First-principles data

Task: estimate the hybrid DFT (HSE06) result for hexagonal NiS.
Answer: lowest optical-branch frequency at the BZ center (negative for an imaginary mode) 91.53 1/cm

Task: estimate the HISS result for ordered Cd0.8Hg0.2S0.6Te0.4 (R3m) (+2.25% shear strain between [11-20] and [1-100]).
Answer: calculated minimum vertical band gap 0.587 eV, strain energy 1.079 meV/atom and shear stress 0.508 GPa

Q: What does PET-OMat-S (machine-learned potential) give for Hg4BeSe2Te3 (Imm2)?
A: The atomic volume is 31.2 Å^3/atom.

Task: estimate the DFT (r2SCAN) result for Cs3TaO2S2 (Imm2) (at 1 GPa).
Answer: lattice parameter along the a axis 6.753 angstrom, unit cell dimension b 10.63 angstrom, cell length c 7.165 angstrom, density 4.364 g/cm^3, mean nearest-neighbor separation 2.430 angstrom and minimum first-shell distance around O 1.804 angstrom

Q: What does DFT (r2SCAN) give for NaLiHfF6 (P312)?
A: The density is 4.855 g/cm^3, the mean nearest-neighbor separation is 2.040 angstrom, the lattice parameter along the a axis is 5.190 angstrom, the cell length c is 4.727 angstrom and the mean bond length between the Hf site and its 6 nearest neighbours is 2.010 angstrom.

Q: What does DFT (LDA) give for zincblende BeS (F-43m) (+1% uniaxial strain along [110])?
A: The atomic volume is 13.9 Å^3/atom.

Task: estimate the DFT (r2SCAN) result for ordered AgGaS0.5Se1.5 (C2) (-0.8% biaxial strain in the (001) plane).
Answer: calculated band gap Eg 1.06 eV

Q: What does rVV10 give for Mg4TaPN6 (Cm) (remark: doubtful: it includes the strain energy of another functional's geometry)?
A: The E_f is -1.09 eV/atom.

Task: estimate the OFR2 result for Ti2PdN (R3m).
Answer: E_f -1.25 eV/atom

Q: What does DFT-PBEsol give for CdSiTeO6 (P312)?
A: The ε(0) is 10.7.

Q: What does DFT (r2SCAN) give for CuCdGaS3 (Cm) (-1.5% biaxial strain in the (001) plane)?
A: The lattice parameter along the a axis is 12.67 angstrom, the unit cell dimension b is 3.791 angstrom, the cell length c is 5.635 angstrom, the density is 4.642 g/cm^3, the mean nearest-neighbor separation is 2.306 angstrom and the minimum first-shell distance around Ga is 2.245 angstrom.

Q: What does hybrid DFT (HSE06) give for PtNi3 (R-3m)?
A: The calculated band gap Eg is 0.00 eV.

Task: estimate the DFT-PBEsol result for TaPtCu (P-6m2).
Answer: atomic volume 14.6 Å^3/atom

Task: estimate the PET-MAD-S 1.6 (machine-learned potential) result for Hg3Zn2Te5 (Imm2).
Answer: atomic volume 32.5 Å^3/atom

Q: What does PBEsol+DMFT give for 1T-MnSe2 (P-3m1) (+2.25% biaxial strain in the (0001) plane)?
A: The long-time d-shell moment in the paramagnet (maximum over sites) is 3.204 μB and the largest instantaneous d-shell magnetic moment is 3.431 μB.

Task: estimate the HISS result for Ni4SeO3 (I-42m).
Answer: formation energy referenced to the P42/mmc phases of NiO and NiSe 273.2 meV/atom

Task: estimate the PET-OMAD-S (machine-learned potential) result for TaMoN2 (Cmc21).
Answer: bulk modulus K 333 GPa

Task: estimate the DFT (LDA) result for YSc2InN (P4/mmm).
Answer: E_f -1.34 eV/atom

Task: estimate the rVV10 result for Sn2PtS2Se4 (P3m1).
Answer: elastic stiffness c44 11.25 GPa and Poisson's ratio (Voigt–Reuss–Hill average) 0.289

Q: What does DFT-PBEsol give for ordered CaS0.5Te0.5 (P4/mmm) (remark: without LO-TO splitting)?
A: The ω_max(Γ) is 240 1/cm.

Q: What does DFT (r2SCAN) give for RbNaZnS2 (C2/c) (on the lattice of CsNaZnS2)?
A: The ε(0) is 10.8.

Task: estimate the DFT (LDA) result for SnClI (Pnma).
Answer: calculated minimum vertical band gap 2.304 eV

Task: estimate the rev-vdW-DF2 result for ordered FeTaTe2.5Se0.5 (Pm).
Answer: average DOS within approximately ±0.4 eV of the Fermi level 0.655 states/eV per atom, spin polarisation of the electronic states near the Fermi level -11.52 % and maximum local spin moment 2.138 μB

Task: estimate the hybrid DFT (HSE06) result for IrAsTe (Pca21).
Answer: calculated minimum vertical band gap 1.903 eV